Calculated properties

* V_O with H and F added, near the amorphous HfO2/amorphous InGaZn4O7 interface, 0.2 Å deep in a-HfO2, measured from interface 1: HISS (remark: one site in one model; not checked against measurements) binding energy (positive if bound) relative to a free H atom and a free F atom (charge 0 before and after) 8.89 eV
* V_O with H and F added, near the amorphous Al2O3/amorphous InGaZnO4 interface, 2.4 Å deep in a-InGaZnO4, measured from interface 1: HSE06 (remark: one site in one model; not checked against measurements) binding energy (positive if bound) relative to a free H atom and a free F atom (charge 0 before and after) 7.38 eV
* V_O with H and F added, near the amorphous HfO2/amorphous InGa3Zn2O8 interface, 0.7 Å deep in a-InGa3Zn2O8, measured from interface 1: r2SCAN (remark: one site in one model; the passivant doesn't stay bonded at the defect; not checked against measurements) binding energy (positive if bound) relative to a free H atom and a free F atom (charge 0 before and after) 7.21 eV